According to PBEsol ΔSCF on HSE06 geometries, an O atom (bonded to 2 Si at 1.63 to 1.64 Å with an angle of 149°; 1.6 Å from the defect's centre; 0.7 Å into the Si from the interface) at a Si dangling bond (backed by two Si and one O) (charge 0; spin moment 1 μB; 1.3 Å into the Si from the interface) in a stack of SiO2/Si(001) interface (remark: atoms' shifts narrowly missed their lab check; one small model of the interface; includes this model's interface dipole) has a ΔE_init(O 1s) relative to the mean binding energy inside defect-free a-SiO2 of 0.01 eV and a final-state shift ΔE_FS(O 1s) vs. the mean line inside a-SiO2 without the defect of -1.53 eV. According to r²SCAN ΔSCF on r²SCAN+rVV10 geometries, a surface O atom (bonded to Si, and to Sb of the adsorbate; 0.3 Å below the adsorbate-free surface's top heavy atom) beside the adsorbed product of the step O-Sb(NMe2)2* + H → O-Sb(NMe2)* + HNMe2 (earlier: Sb(NMe2)3 binds at O-H and loses NMe2 as HNMe2) on α-cristobalite SiO2(101) with 4.9 Q³ silanols/nm² (coverage 0.61 per nm²) (remark: its lab check passed, but had no case like this; the product may have lower forms) has an O 1s XPS shift due to initial-state effects, measured from the substrate's own peak of -0.43 eV.